Calculated properties

formula, symmetry, case, theory, remark, result
α-cristobalite SiO₂(101) slab with 4.9 single Si–OH groups per square nanometer of surface, -, "reaction O-SiCl3* + H2O + pyridine → O-SiCl2(OH)* + pyridine·HCl (co-reactant's ligand exchange; following O-H* + SiCl4 → O-SiCl3* + HCl; the grafted Si is bonded to one O of the surface), lateral cell size 1.63 nm²", rev-vdW-DF2//r²SCAN+rVV10, not checked against measurements, "coadsorption energy of the two molecules before reaction (negative when bound) -1.68 eV; reaction energy from separated reactants to separated products -0.68 eV; E_rxn at the preferred site among those considered (non-interacting reactants to non-interacting products) -0.92 eV; energy of the adsorbed products relative to the separated reactants, prior to desorption -2.09 eV; ΔE for desorption of the volatile product 1.41 eV"
aluminum nitride (AlN), -, "Cr_Al defect, charge +2, spin 1/2, about Cs symmetry, nucleus: N with 1 Cr at 1.80 Å and 3 Al at 1.97 to 1.99 Å, 1.8 Å from the atom with the most spin, mean of 2 alike", r²SCAN on HSE06 geometries, -, ¹⁴N nuclear quadrupole coupling constant -0.94 MHz; spin density integrated over the atom's Voronoi cell -0.012 electrons
"polar orthorhombic (Pca21) Hf0.5Zr0.5O2 with La on 6.25% of the cation sites, Ce on 3.12% of the cation sites and compensating vacancies on 1.56% of the O sites", -, "stress-free, one quasi-random Zr15Hf14La2CeO63 cell, uniform polarization reversal through the tetragonal structure", r²SCAN+rVV10, the tetragonal structure is distorted, mean anion travel with respect to the cation sublattice 0.502 Å; effective charge per anion over the polarization reversal path -1.96 e
"H2O2 adsorbed on GaN(0001), with OH on three in four of the top Ga atoms and H2O on the rest", -, "coverage 0.95 per nm², intact", ωB97M-V//r²SCAN+rVV10, "not checked against measurements; the slab has an unscreened polarization field; the surface is metastable, as it has a lower form; at best metastable, as a reacted form is lower in r2SCAN+rVV10", "energy of adsorption, negative when adsorption is favorable -0.71 eV"
Ta₃N₅ in the amorphous state, -, "reaction Ta-N + H2 → Ta-H + H-N of one molecule with one Ta-N bond, representative scissile bond of 2.18 Å, attacked Ta center 6-fold coordinated by N, departing N 3-fold by Ta, angled 92° and 95° from that bond", r²SCAN on r²SCAN+rVV10 geometries, not checked against measurements; a learned potential made the glass; the search is unsure in glasses with a metal, energy of the molecular precursor state relative to the gas-phase molecule plus the empty glass 1.51 eV
atomic H adsorbed on Si-terminated C54-TiSi2(111) precovered with 17.6 H per nm², -, 1.36 nm² cell, optB88-vdW//rev-vdW-DF2, the same calculation in rev-vdW-DF2 missed its lab check on clean surfaces; the surface itself rearranges; the layer has a lower arrangement that the search missed; the search may have missed a lower arrangement of the layer; may include a further rebuilding of the surface, H₂(g)-referenced formation energy -0.21 eV; coverage-induced change in adsorption energy from the clean surface (positive if weaker) 0.04 eV
a shorted capacitor of polar (Pca21) Hf0.5Zr0.5O2 (001) between RuAl(110) electrodes, -, "8 cation planes thick, ordered alloy, CsCl-type RuAl strained to fit the film, abrupt single-domain model, polarization counted from cubic fluorite, with 1/2 O added and 1/2 H added for each outermost cation at its top interface, polarized toward the top interface, planes counted from the interface that the polarization points away from", r²SCAN+rVV10, not checked against measurements, out-of-plane component of the cation–anion relative polar displacement for cation layer 8 0.30 Å
"amorphous multicomponent oxide with In, Ga and Zn cations in a mole ratio of 3:1:1", -, "O atom (neighbours Zn at 1.84 Å (which has 3 O), Zn at 1.89 Å (4 O), In at 2.07 Å (5 O); 2.65 Å from the defect) at an O vacancy (charge 0; the missing O was bonded to 3 In and 1 Zn; nearest metals In at 1.8 Å, In at 2.1 Å, Zn at 2.4 Å, In at 2.4 Å and Ga at 2.9 Å)", LAK ΔSCF on r²SCAN geometries, not checked against measurements; a learned potential made the glass, O 1s XPS binding energy shift vs. the mean over O atoms in the defect-free film 0.52 eV
"Si₃N₄ (amorphous, surface NH₂: 4.3 nm⁻², surface NH: 4.3 nm⁻²)", -, "etch step (*N)2SiF2 + HF(g) + HF(g) → (*N)SiF3 + *NH + HF(g) (HF breaking the Si-N back bond, with a second HF as the proton's relay; once the site has reacted with 1 HF), at the Si atom initially bonded to two F (1.59, 1.60 Å) and two N (1.71, 1.73 Å), 1.71 Å bond cleaved, 1.16 nm² surface cell", r²SCAN+rVV10, "its edge-sharing tetrahedra may be unusually reactive; one patch of a glass that a learned potential made; one site of one small amorphous model; the surface is metastable, as it has a lower form", "slab HOMO energy vs. vacuum after reaction, with any gas-phase product removed -5.07 eV; lowest unoccupied eigenvalue of the reacted slab, referenced to the vacuum level, with no gas-phase products present -1.16 eV; change in outward dipole moment per cell after the reaction step and removal of any gaseous product, relative to the surface before the step -0.06 e Å"
V_Si near the interface of HfO₂/SiO₂ on Si₀.₇₅Ge₀.₂₅(001) strained to Si, -, "7.3 Å into the Si0.75Ge0.25 from interface 4, the lower (001) face of Si0.75Ge0.25 against SiO2, at a site bonded to 1 Ge + 3 Si, Fermi level at the VBM of Si0.75Ge0.25, against Si", HISS, one site in one model; a nearby site is lower; a lower state of another sort isn't counted; includes a wider rearrangement of the stack; not converged with the cell's size; not checked against measurements, formation energy (q = -2) 5.61 eV
substitutional Ni at a site 0.3 Å below the Ru(101̄1) surface, -, -, BEEF-vdW on rescaled rev-vdW-DF2 geometries, the same calculation in rev-vdW-DF2 missed its lab check on pure metals, "substitutional incorporation energy of Ni from its ferromagnetic elemental solid, with the displaced Ru placed in solid Ru -0.19 eV; segregation energy relative to the equivalent site 4.4 Å below the surface (negative if this site is favored) -0.55 eV"
SiH3CH3 adsorbed on Ni/Si-terminated NiSi(111) precovered with 1.9 acac per nm², -, "1.54 nm² cell, acac: acetylacetonate", RPBE//rev-vdW-DF2, the same calculation in rev-vdW-DF2 missed its lab check on clean surfaces, Ead (negative = bound) 0.31 eV
the gas-phase protolysis Ti(CH3)Cl3 + N2H4 → Ti(NH2NH)Cl3 + CH4, -, -, ωB97X-D3(BJ), -, distance between the newly bonded Ti and N atoms in the first product 1.83 Å; Mayer bond order (MBO) of the newly formed Ti–N bond in the first product 1.48; Hirshfeld charge of Ti in the first product 0.42 e; r(H–C) for the bond formed in the second product 1.10 Å; BO_Mayer(H–C) of the new bond in product 2 1.00
amorphous indium zinc oxide with an atomic In:Zn ratio of 1:5, -, "Zn atom (bonded to 4 O; 3.11 Å from the defect) at an O vacancy with one H 2.7 Å away (charge -1; as H on metal; the missing O was bonded to 4 Zn; the metals nearest to the vacant site are Zn at 1.6 Å, Zn at 1.7 Å, Zn at 1.7 Å, Zn at 2.8 Å and Zn at 3.1 Å)", r²SCAN, "such values missed their lab check; a learned potential made the glass; metals trap two of the electrons, and in HSE06 such forms are almost never as stable as charge +1", ⁶⁷Zn C_Q 14.0 MHz; asymmetry parameter η of the electric field gradient tensor 0.44
amorphous In-Ga-Zn oxide (In:Ga:Zn = 2:3:1), -, "O atom (bonded to 4 In; 3.74 Å from the defect) at interstitial H (charge -1; as H on metal; nearest metals In at 1.8 Å, Zn at 1.9 Å, Ga at 2.3 Å, In at 2.6 Å and In at 3.5 Å)", LAK on r²SCAN geometries, "such values missed their lab check; a learned potential made the glass; usually not the lowest form at this charge; includes a lasting rearrangement of the glass; the sign means little, as η is near 1", ¹⁷O quadrupolar coupling constant C_Q -3.41 MHz
gaseous Nb(NtBu)(OH), -, name: (tert-butylimido)(hydroxo)niobium, CCSD(T)//ωB97X-D3(BJ), not checked against measurements; a ground state's spin is unsure; spin-contaminated, vertical first electron affinity 0.82 eV
cubic SrTiO₃ (Pm-3m) doped with Sn on 12.5% of the Ti sites (2.1×10²¹ cm⁻³), -, "without spin-orbit coupling, periodic arrangement of neutral dopant atoms, undoped bulk r2SCAN cell dimensions", HSE06 on r²SCAN geometries, not checked against measurements, calculated bandgap of the undoped material 3.307 eV
gaseous SiCpCl2, -, name: dichloro(cyclopentadienyl)silicon, G0W0@ωB97X-D3(BJ)//ωB97X-D3(BJ), not checked against measurements, "binding energy of the occupied level numbered 7 from the HOMO, degenerate sets counted once 12.3 eV; binding energy of the occupied level numbered 8 from the HOMO, degenerate sets counted once 12.7 eV; binding energy of the occupied level numbered 9 from the HOMO, degenerate sets counted once 13.0 eV; binding energy of the occupied level numbered 10 from the HOMO, degenerate sets counted once 13.2 eV; binding energy of the occupied level numbered 11 from the HOMO, degenerate sets counted once 13.4 eV; binding energy of the occupied level numbered 12 from the HOMO, degenerate sets counted once 14.1 eV"
Ga₂O₃ in the amorphous state, -, "Ga atom (bonded to 4 O; 2.39 Å from the defect) at interstitial H (charge -1; as a hydroxyl; nearest metals Ga at 2.4 Å, Ga at 2.4 Å, Ga at 2.6 Å, Ga at 2.6 Å and Ga at 2.6 Å)", HSE06 on r²SCAN geometries, such values missed their lab check; a learned potential made the glass; metals trap two of the electrons; includes a lasting rearrangement of the glass, ⁷¹Ga quadrupolar coupling constant C_Q -24.4 MHz
c-boron nitride, -, "Cr_B defect, μ_tot(q = 0) = 3 μB, μ_tot(q = -1) = 4 μB", r²SCAN, "the carrier changes its orbital on the way; such barriers missed their lab check, and real ones can be far lower", "Marcus-theory energy barrier to electron capture, initial charge 0 0.17 eV"
hafnium oxide (HfO₂), "Pca2₁, No. 29", "N_O–Ta_Hf, charge +1, spin 1/2, on the O site with 3 Hf at a mean 2.10 Å, about C1 symmetry, nucleus: Hf with 6 O at 2.03 to 2.24 Å and 1 N at 2.26 Å, 2.26 Å from the atom with the most spin", HSE, hardly checked against measurements for such a metal; the electron may be partly the host's own; the isotropic part lacks core polarization, A_iso(¹⁷⁷Hf) -17.6 MHz; dipolar ¹⁷⁷Hf hyperfine coupling constant T (A∥ = a_iso + 2T) -0.38 MHz
InN(0001̄):H, -, "reaction CH3(g) + H* → CH4(g) (abstraction by a radical) at a surface N atom, 3/4 ML H, 1.30 nm² supercell", transition-state theory on rev-vdW-DF2//r²SCAN+rVV10, r2SCAN+rVV10 missed its lab check on barriers, "lg(r/s⁻¹) per free surface site, gas → TS, 1 Torr, 400 °C 3.3; lg(r/s⁻¹) per free surface site, gas → TS, 1 Torr, 550 °C 3.5; lg(r/s⁻¹) per free surface site, gas → TS, 1 Torr, 700 °C 3.6"
gaseous MoO, -, name: molybdenum monoxide, r²SCAN-D4//ωB97X-D3(BJ), a ground state's spin is unsure, adiabatic electron affinity 0.88 eV
titanium at the coherent Ir(111)//Ru(0001) interphase boundary, -, "Γ = 1/0.77 atoms/nm², 1:1 interface supercell, twisted by 0°, Ru lattice strained 0.5% and 0.5%", GGA-PBEsol, "not checked against measurements; an idealized interface, with no sites tried inside the Ru", "lowest segregation energy, referenced to a substitutional site in bulk Ir (negative values favour segregation) 0.14 eV"